[DFT-r2SCAN] FeOF in I4_1md, No. 109: net spin moment = 0.00 μ_B/atom
[DFT-r2SCAN] LiFeSe2 in Pna2_1, No. 33: E_f = -0.79 eV/atom
[DFT-PBE] HT-clinoenstatite MgSiO3: computed energy band gap = 4.57 eV; vs experimental value: MgSiO3 (enstatite, Pbca): band gap 8.8 eV (300 K, normal-incidence specular reflectance)
[r2SCAN+U] RbAgFe2O4 in P6_322, No. 182: largest atomic magnetic moment = 3.59 μB, magnetisation μ0M = 0.00 T, lowest energy among non-FM spin configurations, referenced to FM = -376 meV per magnetic atom
[DFT-PBE] LaPt3B in P4mm, No. 99: net spin moment = 0.00 μ_B/atom
[r2SCAN+rVV10] Rb3Mo7S14F3 in P-1: K0 = 40 GPa
[r2SCAN+U] Rb2VCl4F in P4/mmm: D_calc = 2.80 g/cm³, formation energy ΔEcp relative to the most competing phases = -19 meV/atom
[DFT-r2SCAN] CsFeCdAs2 in P4/nmm, No. 129: net spin moment = 0.00 μ_B/atom